InGa2Al3As6 (space group Pmm2) by GFN1-xTB (tight binding) → atomic volume 23.0 A^3/atom